Formula; Space group; System; Functional; Density of electronic states g(E) within roughly 0.4 eV on either side of the Fermi level [states/eV per atom]
Sr₂IrRh₄Sb₃; P4̄m2, tetragonal; neutral antimony-site vacancy (5-fold site), 30 atoms per supercell; PBEsol; 0.695
Mg₄RhCu₃; P4/mmm, tetragonal; neutral copper-site vacancy (site 1 of 3), 32 atoms per supercell; HSE06; 0.332